Computed values

Task: estimate the DFT (LDA) result for C3H9ClSn (P21/m) (at 1 GPa) (remark: doubtful).
Answer: m_h* (harmonic average over directions) 2.659 m0

Task: estimate the DFT-PBEsol result for Mg4PbS3Se2 (I4mm).
Answer: m_h* (harmonic average over directions) 0.864 m0

Q: What does revTPSS give for scandium oxyiodide (ScOI) (C2/m)?
A: The m_h* (harmonic average over directions) is 0.702 m0.

Q: What does DFT-HSE06 give for CdCuNaS2 (P3m1) (at 1.5 GPa) (remark: doubtful)?
A: The m_h* (harmonic average over directions) is 0.417 m0.

Task: estimate the TASK result for C2Cl4N3P (Cmcm) (at 1 GPa) (remark: doubtful).
Answer: m_h* (harmonic average over directions) 2.035 m0

Q: What does DFT-PBEsol give for copper aluminum disulfide (CuAlS2) (R-3m)?
A: The m_h* (harmonic average over directions) is 0.693 m0.
Experimentally, CuAlS2 (I-42d) has a hole mass of 1.1 m_e (single crystal, heavy holes, topmost valence band V1, from exciton translation mass 1.0-1.3, exciton reflectivity analysis).

Q: What does vdW-DF-cx give for Ga2BPAs2 (Imm2) (+3% biaxial strain in the (001) plane, other dimensions held)?
A: The m_h* (harmonic average over directions) is 0.139 m0.

Task: estimate the HSE06+D3(BJ) result for C4H5N3O5 (P-1) (-3.6% biaxial strain in the (001) plane) (remark: doubtful).
Answer: m_h* (harmonic average over directions) 5.692 m0